Formula & System & Functional & Remark & Hirshfeld charge of the manganese atom [e] & Cp ligand charge (Hirshfeld) [e] & sum of Hirshfeld atomic charges over the CO ligand [e] & q_Hirsh(MeCN) [e] & Integrated spin density on the Mn atom (Hirshfeld partitioning) & Cp spin population (Hirshfeld) \\
\hline
gaseous MnCp(CO)(NCMe) & name: (acetonitrile)(carbonyl)(cyclopentadienyl)manganese & ωB97X-D3(BJ) & a ground state's spin is unsure & 0.09 & -0.10 & -0.18 & 0.20 & 2.00 & 0.07 \\